RbSr2BiO5 (Immm, no. 71)
functional: MACE-MPA-0 (machine-learned potential)
Hill-averaged shear modulus GH: 38.41 GPa
polycrystalline Young's modulus (Hill): 98.60 GPa
Voigt-Reuss-Hill Poisson ratio ν_VRH: 0.284
vL (polycrystal): 4.743 km s⁻¹
polycrystalline shear wave velocity: 2.607 km s⁻¹
θD from the mean sound velocity: 330.4 K

TiSi (Cmcm), (010) surface, 4.7 Å film
functional: DFT-r2SCAN
surface energy γ: 1.8 J/m2

Ba2Pt6GaAs (R-3m)
functional: DFT-PBEsol
remark: without LO-TO splitting
highest phonon wavenumber at q = 0 (without LO–TO splitting): 288 1/cm

Fr2AgSbCl6 (Fm-3m), neutral Fr vacancy, 30-atom cell, from the pure elements
functional: PET-MAD-S 1.6+D3(BJ) (machine-learned potential)
ΔEf: 3.3 eV

Cu2HfSeS2 (P21/m, no. 11)
functional: DFT-PBEsol
computed band gap: 0.4 eV

Sr2Sn2Bi, (110) film, about 9 Å thick (on the ordered crystal's own axes)
functional: DFT-PBEsol
lattice constant a: 4.526 Å
b-axis lattice constant: 8.250 Å
mean NN distance: 3.147 Å
thickness between the outermost atoms: 7.039 Å

MgTiNi4 (F-43m), neutral Ni-on-Ti antisite, 24-atom cell
functional: MS2
density of states within about 0.4 eV of the Fermi energy: 0.962 states/eV per atom

Mg2Pb2SnS5 (11-20) surface (R3m, no. 160), t_film = 7.9 Å
functional: DFT-PBEsol
remark: doubtful: the cells may differ in a second way, such as a distortion that only some of them made, so their differences needn't come from the stated change
surface energy γ: 0.4 J/m2

SrGaN (P4/nmm), (100) surface, 3.8 Å film
functional: DFT-r2SCAN
mean NN distance: 2.007 Å
slab thickness d between the centres of the outermost atoms: 2.222 Å
smallest interatomic separation: 1.814 Å

Rh2AgSe4 (I41/amd, no. 141), neutral Rh-on-Ag antisite defect (Rh_Ag), 28-atom cell, μi = μi(pure element)
functional: SCAN+rVV10
remark: doubtful: it includes the strain energy of another functional's geometry
ΔEf: 0.0 eV

ordered CdS0.6Se0.4 (100) surface (Immm, no. 71), t_film = 3.9 Å
functional: DFT-r2SCAN
ionisation energy: 5.8 eV

Sc5CuZn4 (P4/mmm)
functional: DFT-r2SCAN
lattice constant a: 3.307 Å
unit-cell edge length c: 16.62 Å

SnGe14C (P3m1, no. 156), neutral missing Sn atom (v_Sn), 64-atom cell, μi = μi(pure element)
functional: GAM
remark: doubtful: it includes the strain energy of another functional's geometry
ΔEf: 0.1 eV

Pt4Ni3 (R3, no. 146), neutral Ni-on-Pt antisite defect (Ni_Pt) (site 1 of 2), 28-atom host supercell
functional: DFT-PBEsol
density of states within about 0.4 eV of the Fermi energy: 1.493 states/eV per atom
spin polarisation of the electronic states near the Fermi level: -39.84 %
net μ_spin per cell: 13.81 μB
maximum local spin moment: 0.765 μB

ZrTiSi2O8 (I-4)
functional: DFT-PBEsol
remark: doubtful: it relaxed to a cell whose proportions differ from the given one's by over 8%
V/N: 9 Å3/atom

Zr2C (R-3m), (10-11) surface, 11.3 Å film
functional: DFT-r2SCAN
density of states within about 0.2 eV of the Fermi energy: 0.598 states/eV per atom

CaNbO4 (P-1), (110) surface, 7.5 Å film
functional: MACE-MPA-0 (machine-learned potential)
surface energy γ: 0.5 J/m2

RuO3 (P6322)
functional: DFT-r2SCAN
lattice constant a: 4.722 Å
unit-cell edge length c: 4.340 Å

Hf4Zr3Ti3Cu2 (R-3m)
functional: DFT-r2SCAN
V/N: 20 Å3/atom

BaSrPbV2O8 (R3m)
functional: WC
remark: doubtful: it includes the strain energy of another functional's geometry
ΔE_mix vs. R-3m Ba2SrV2O8 and R-3m SrPb2V2O8: 5.133 meV per atom

AgTeI (C2/m), (010) surface, 4.2 Å film
functional: DFT-PBEsol
mean NN distance: 2.630 Å
slab thickness d between the centres of the outermost atoms: 2.729 Å
smallest interatomic separation: 2.612 Å

OsGa2 (001) surface (Fddd, no. 70), t_film = 8.7 Å
functional: HISS
remark: doubtful: it includes the strain energy of another functional's geometry
surface energy γ: 2.3 J/m2

PtPdCuSn (I-4m2, no. 119)
functional: optPBE-vdW
density of states within about 0.4 eV of the Fermi energy: 0.392 states/eV per atom

LaZn2GaGe (P4/nmm, no. 129), neutral Ge-on-Ga antisite defect (Ge_Ga), 40-atom cell, μi = μi(pure element)
functional: SevenNet-0 (machine-learned potential)
ΔEf: 0.1 eV